Calculated properties

compound & system & theory & remark & result \\
\hline
fluorinated α-Al$_2$O$_3$ (0001) surface with an F coverage of 10.2 nm⁻² & ligand transfer F* + SiBr4 → Br* + SiFBr3, which hands Br to a top Al atom (originally bonded to 2 O and 2 F), cell area 1.37 nm² & r²SCAN+rVV10 & the starting site has a lower form & bond length of the newly formed Br–Al bond in the product state 2.21 angstrom \\
B at a subsurface interstitial site of Si-terminated NbSi$_2$(10$\bar{1}$2) & B: 1.0 at./nm², strongest-binding site ≤ 2.15 Å deep & RPBE on rescaled rev-vdW-DF2 geometries & the same calculation in rev-vdW-DF2 missed its lab check on pure metals & energy of absorption per B atom from BH$_3$ gas with release of 3/2 H$_2$ gas (negative if exothermic) -0.72 eV; energy relative to the adsorbed state B* 0.20 eV \\
vacant Ge site near the boundary between SiO$_2$ and a Ge(001) substrate & 3.4 Å into the Ge from interface 1, at a site bonded to 4 Ge & DFT-HSE06 & one site in one model; shallow levels aren't counted & equilibrium charge state at E$_F$ = E$_{VBM}$ of Ge -1 e; thermodynamically stable charge state for E$_F$ at the Ge CBM -2 e \\
the reaction Ru(cymene)(tmm)* → Ru(cyclo[C(CH(CH3)2)CHCHC(CH2)CHCH])(tmm)* + H* on Ru(0001) precovered with 3.8 NH per nm² & 1.59 nm² cell, cymene: p-cymene, tmm: trimethylenemethane & harmonic transition-state theory on optB88-vdW//rev-vdW-DF2 & the same calculation in rev-vdW-DF2 missed its lab check on clean surfaces' barriers; may be too fast, as any rise to the separated fragments isn't counted & base-10 logarithm of the forward reaction rate constant in s⁻¹ at 200 °C 10.7; base-10 logarithm of the forward reaction rate constant in s⁻¹ at 300 °C 11.2; base-10 logarithm of the forward reaction rate constant in s⁻¹ at 400 °C 11.5 \\
reaction MoO2(acac)2* → MoO(acac)2* + O* on Mo(321) precovered with 5.4 CO per nm² & 1.67 nm² cell, acac: acetylacetonate & harmonic transition-state theory on rev-vdW-DF2 & this method missed its lab check on clean surfaces' barriers; the surface itself rearranges; the layer rearranges into a higher form than its reference, and a lower one may exist; may be too fast, as any rise to the separated fragments isn't counted & base-10 logarithm of the forward reaction rate constant in s⁻¹ at 200 °C 7.0; base-10 logarithm of the forward reaction rate constant in s⁻¹ at 300 °C 8.2; base-10 logarithm of the forward reaction rate constant in s⁻¹ at 400 °C 9.0; log10 γ (reaction probability per gas-phase collision with the surface, no blocking by the layer, 300 °C) 0.0 \\
Si-terminated (021) surface of C49-TiSi$_2$ containing one Sb-on-Ti point defect at a depth of 1.0 Å & a shortest, c intermediate, b longest axis, Sb relaxes off-site & rev-vdW-DF2 & this method missed its lab check on pure metals; the real surface would probably be partly covered by its own adatoms; metastable, as the impurity lies lower away from the site & substitution energy E$_{sub}$ with SbH$_3$ gas minus 3/2 H$_2$ as the Sb reservoir and solid Ti as the Ti reservoir 0.85 eV \\
amorphous ZrSiO4 & one H2 molecule, at one cell's lowest site, centred 2.33 Å from the nearest atom of the undisturbed glass, closest contact H to O 2.07 Å & PBE0-D3(BJ) on r²SCAN+rVV10 geometries & not checked against measurements; a learned potential made the glass & gas insertion energy E$_{ins}$ (w.r.t. the free gas, negative for binding) -0.15 eV \\
amorphous InGaZnO$_4$ cooled from the melt at 3 K/ps & In atom (bonded to 5 O; 3.53 Å from the defect) at interstitial H (charge -1; as H on metal; nearest metals In at 1.8 Å, Zn at 2.5 Å, Ga at 2.9 Å, In at 3.1 Å and Ga at 3.1 Å) & DFT-r2SCAN & such values missed their lab check, which had only other elements; a learned potential made the glass; usually not the lowest form at this charge; includes a lasting rearrangement of the glass & QCC C_Q for In-115 -262 MHz; asymmetry parameter η of the electric field gradient tensor 0.56 \\
Zn on Ta's site in amorphous Ni50Ta50 & mean over sites & PBEsol on r²SCAN geometries & not checked against measurements; a learned potential made the glass; only 2 sites gave a value & E$_{sub}$ with μ_Zn and μ_Ta set to the bulk elements -0.11 eV \\
reaction ZrCl* + H* → Zr* + HCl* on Al-terminated D023-ZrAl3(110) & - & optB88-vdW//rev-vdW-DF2 & this method puts whole depositions too far uphill & energy change of the surface reaction, each species adsorbed on its own 2.67 eV \\
gaseous InMe3(py) & name: trimethyl(pyridine)indium & binary-encounter-Bethe (BEB) theory on G0W0 levels//ωB97X-D3(BJ) & not checked against measurements & total EI cross section (10 eV) 0.621 Å²; total EI cross section (12 eV) 1.82 Å²; total EI cross section (15 eV) 4.99 Å²; total EI cross section (20 eV) 11.0 Å²; total EI cross section (30 eV) 19.8 Å²; total EI cross section (50 eV) 27.0 Å² \\
hexagonal La$_2$O$_3$(0001) surface, bare to begin with, after 5.8 O per nm² were each replaced by 2 F & cell area 1.20 nm² & RPBE//r²SCAN+rVV10 & a rebuilt layer, which a real surface needn't reach; the slab may be too thin & ΔE$_{vac}$ vs. the unmodified surface (referenced to the potential deep in the slab) -0.21 eV \\
amorphous mixed oxide of indium, gallium and zinc in the atomic proportions 1:2:1 & O atom (bonded to 2 Ga and 1 Zn at 1.83 to 1.94 Å), undefected host, quenched structure no. 6 & HSE06 on r²SCAN geometries & such values missed their lab check; a learned potential made the glass & ¹⁷O C_Q 4.22 MHz \\
a 6-atom Mn cluster on bare wurtzite ZnO(10-10) & lowest form found, unreacted with the surface & rev-vdW-DF2 & the same calculation in r2SCAN+rVV10 missed its lab check; a larger cell may hold a lower, longer shape & binding energy per atom relative to free atoms (positive = bound) 2.53 eV \\
hydroxylated m-HfO$_2$($\bar{1}$11) slab with 2.3 singly coordinated and 2.3 bridge-bonded OH groups per nm² of surface & surface O atom (bonded to Hf, and to W of the adsorbate; accepting an H bond from O; level with the adsorbate-free surface's top heavy atom) beside the adsorbed product of the step O-W(NtBu)2(NMe2)* + H2O → O-W(NtBu)2(OH)* + HNMe2 (earlier: W(NtBu)2(NMe2)2 binds at O-H and loses NMe2 as HNMe2), at a coverage of 0.76/nm² & r²SCAN ΔSCF on r²SCAN+rVV10 geometries & its lab check passed, but had no case like this; the product may have lower forms & O 1s BE (vs. E$_{vac}$ of the adsorbate-free surface, one-point calibration to experiment) 535.41 eV; binding energy offset of the oxygen 1s photoemission peak from the substrate's own peak 0.21 eV; ΔBE_initial(O 1s) vs. substrate peak 0.36 eV; final-state relaxation term in BE(O 1s) − BE(substrate O 1s) -0.15 eV \\
gallium zinc oxide (amorphous, 1 Ga per 1 Zn) & Ga atom (neighbours O at 1.86, 1.90 and 1.91 Å; H at 1.56 Å; nearest metal Ga at 2.93 Å; 1.56 Å from the defect) at an O vacancy holding one H (charge -1; as H on metal; the missing O was bonded to 1 Ga and 3 Zn; nearest metals Ga at 1.8 Å, Zn at 2.6 Å, Zn at 2.6 Å, Zn at 2.7 Å and Ga at 2.8 Å) & r²SCAN ΔSCF & not checked against measurements; a learned potential made the glass; metals trap two of the electrons; includes a lasting rearrangement of the glass; without the cell's charged background, about 0.2 eV higher per unit of positive charge & gallium 2p core-level binding energy minus its mean value in the film without defects 0.54 eV \\